First-principles data

Crystal & Space group & Case & Method & Result \\
\hline
orthorhombic Al$_{3}$GaAs$_{4}$ & Amm2, No. 38 & -1.5% [100] uniaxial strain & r2SCAN+D3(BJ)-ATM & energy relative to the unstrained cell 1.986 meV/atom; uniaxial stress, positive in tension -1.881 GPa \\
Nb5Si3 & P63/mcm & -3% biaxial strain in the (11-20) plane & r²SCAN & energy relative to the unstrained cell 34.53 meV/atom; mean in-plane stress, positive in tension -11.29 GPa \\
monoclinic NiPd$_{2}$CoGe$_{4}$ & Pm, No. 6 & -1.5% equibiaxial strain in (001), other strain components zero & MACE-MPA-0 (machine-learned potential) & energy relative to the unstrained cell 6.157 meV/atom; mean in-plane stress, positive in tension -4.602 GPa \\
WMoS4 & - & sheet, +3% uniaxial strain in its plane, at right angles to a shortest lattice vector & PET-OMat-S (machine-learned potential) & energy relative to the unstrained cell 9.511 meV/atom; uniaxial stress, positive in tension 3.416 N/m \\